{"formula": "AgAl3InRu2", "sg": "Amm2, no. 38", "case": "(001) plane strained biaxially by +2.4%", "xc": "HSE06", "theoretical E_gap [eV]": 0.00}